First-principles data

RbAg3Mg4Sb4 in I4mm | MS-B86bl (remark: doubtful: the cell and its end members may not have kept one structure) | formation energy referenced to the P4/nmm phases of RbMgSb and AgMgSb: 59.70 meV per atom
Rb3AgMg4Sb4 in I4mm | PET-OMAD-S (machine-learned potential) (remark: doubtful: the cell and its end members may not have kept one structure) | formation energy referenced to the P4/nmm phases of RbMgSb and AgMgSb: 42.81 meV per atom